First-principles data

When Cu12NiPd3 (P4/mmm) is calculated with r²SCAN, the permittivity at 633 nm (ε1) is -11 and the permittivity at 633 nm (ε2) is 17.
We ran r2SCAN+rVV10 on Fr2PuTe3 (C2/m) and found that its nearest neighbours (Pu–Te) is 3.10 Å and its nearest neighbours (Fr–Te) is 3.66 Å.
We ran r²SCAN on AsAuEu (P6_3/mmc) and found that its mean Bader charge (Eu) is 1.43 e, its mean Bader charge (Au) is -0.71 e and its mean Bader charge (As) is -0.72 e.
When C4H7O2N (P2_1) is calculated with HSE06, the calculated least direct gap is 6.52 eV and the calculated band gap with spin-orbit coupling is 6.52 eV.